tetragonal Cu2NiCo (P4/mmm, no. 123) by PET-OMat-S (machine-learned potential) (remark: doubtful: the cell and its end members may not have kept one structure) => E_mix (ref. Ni3Co and Cu3Co, both Pm-3m) 23.16 meV/atom